Simulation summary

Crystal & Space group & Method & Remark & E$_{mix}$ (ref. MgCd$_{2}$ZnTe$_{4}$ and MgCd$_{2}$ZnS$_{4}$, both P$\bar{4}$2m) [meV per atom] \\
\hline
MgCd2ZnTe2S2 & Cmm2 & HSE03 & doubtful: it includes the strain energy of another functional's geometry & 49.62 \\